Within optB88-vdW//r2SCAN+rVV10, HfCl4 adsorbed on a full inhibitor layer of butylphosphonic acid (bound by BuPO3H2 → PC4H10O3* + ½ H2; 5.7 per nm²) on clean Ru(0001) surface (1.57 nm² surface unit cell) (remark: not checked against measurements; the reference layer relaxed to a lower form) is found to have a molecular adsorption energy (negative if bound) of -0.57 eV. the (20-25) twin boundary in WC-type MoP was studied in r²SCAN (remark: not checked against measurements), where its work of cleaving the perfect crystal on the boundary's planes equals 5.26 J/m². Ta substituting for Mo at the unstable stacking fault for 1/2[1-11] slip on (110) in Mo [Im-3m, #229] was studied in r²SCAN (remark: not checked against measurements), where its segregation energy (on the site nearest the fault plane, negative if bound) equals 0.018 eV, its segregation energy (on the lowest site near the fault, negative if bound) equals 0.012 eV and its change in the fault energy per 1% of sites (estimated for a dilute random solution) equals 6.1 mJ/m². Within r2SCAN+rVV10//rev-vdW-DF2, CH3NC/δ-Ni2Si(100) (Ni-terminated, axes b < a < c) (remark: the same calculation in rev-vdW-DF2 missed its lab check) is found to have a formation energy (against CH4(g), NH3(g) and H2(g)) of 2.67 eV. Within transition-state theory on HSE06-D3(BJ)//r2SCAN+rVV10, the reaction SiH3* → SiH2* + H* (decomposition of an adsorbed fragment; the group's H moves to a surface Si atom that is two bonds from its site) at two neighbouring atoms of a step's edge (Si-SiH3 and bare Si) on otherwise H-passivated 4H-SiC(000-1) surface with bilayer-high steps (surface cell area 2.62 nm²) (remark: r2SCAN+rVV10 missed its lab check on barriers) is found to have a log10 of the rate constant of crossing the barrier in s⁻¹ (1100 °C) of 11.2, a log10 of the rate constant of crossing the barrier in s⁻¹ (1350 °C) of 11.5 and a log10 of the rate constant of crossing the barrier in s⁻¹ (1600 °C) of 11.7. Within r²SCAN, one additional H atom incorporated in an amorphous Ti37Al27C36 matrix (in one cell, at the highest saddle of the easiest endless path, with nearby atoms Al 1.69, Ti 1.86, Al 2.01 Å away) (remark: a learned potential made the glass) is found to have an imaginary vibrational frequency of H in the fixed host (lowest of three modes) of 330 cm⁻¹, a vibrational frequency of H in the fixed host (middle of three modes) of 928 cm⁻¹ and a vibrational frequency of H in the fixed host (highest of three modes) of 1677 cm⁻¹. Within GGA-PBEsol, wurtzite AlN with Y on 16.7% of the cation sites ((0001) film at +2% biaxial strain, one quasi-random Al40Y8N48 cell, single domain) (remark: not checked against measurements) is found to have a piezoelectric constant e33 of 2.32 C/m², a piezoelectric constant e31 of -0.66 C/m², a piezoelectric constant e15 of -0.25 C/m² and a piezoelectric constant e31,f of a clamped film of -1.77 C/m². Within ωB97M-V/SMD//B3LYP-D4, the aqueous cleavage of the Si-O bond of Si(CH3)3-OSi(OH)3 (a cluster model of a silylated oxide or low-k film) by water (3 further explicit waters, in pure water, direct path with no adduct) (remark: this method missed its lab check) is found to have a gas-phase electronic part of the Gibbs energy barrier at 25 °C of 129.7 kJ/mol, a continuum solvation part of the Gibbs energy barrier at 25 °C of -37.9 kJ/mol, a zero-point part of the Gibbs energy barrier at 25 °C of 7.9 kJ/mol, a thermal enthalpy part of the Gibbs energy barrier at 25 °C of 0.8 kJ/mol and an entropic (-TΔS) part of the Gibbs energy barrier at 25 °C of 44.0 kJ/mol. Within B2GP-PLYP-D3(BJ)//ωB97X-D3(BJ), the gas-phase dissociative electron attachment e⁻ + CF3CF=CH2 → CF3⁻ + CH2=CF (parent molecule: 2,3,3,3-tetrafluoropropene) (remark: not checked against measurements) is found to have a thermochemical threshold energy at 0 K of 2.84 eV. Within GGA-PBEsol, monoclinic ZrO2, space group P21/c, doped with magnesium (3.12% of cation sites) and containing 1.56% compensating oxygen vacancies (polar-phase (001) in-plane lattice, ε∥ = +2%, this phase in its lowest-energy epitaxial orientation, single quasirandom Zr31MgO63 supercell) (remark: not checked against measurements) is found to have an energy relative to the polar Pca21 film of -81.4 meV per formula unit. Within r2SCAN ΔSCF on r2SCAN+rVV10 geometries, a surface Co atom (bonded to H and 9 Co; level with the adsorbate-free surface's top heavy atom; one of 2 alike) beside reacted SiHCl3 (split into Cl2Si (on Co), H (on Co) and Cl (on Co)) on clean Co(0001) surface (surface coverage 1.19 nm⁻²) (remark: its lab check passed, but had no case like this; other products may be lower; about the mean of a spin-split line) is found to have a core-level Co 2p3/2 binding-energy shift (relative to the substrate's own line) of -0.09 eV, an initial-state part of the Co 2p3/2 shift (relative to the substrate's own line) of -0.08 eV and a final-state (screening) part of the Co 2p3/2 shift (relative to the substrate's own line) of -0.01 eV. the vapor-phase elimination of atomic H from SnH3I to give SnH2I was studied in PBE0-D3(BJ)//ωB97X-D3(BJ) (remark: not checked against measurements), where its bond dissociation energy at 0 K equals 2.96 eV.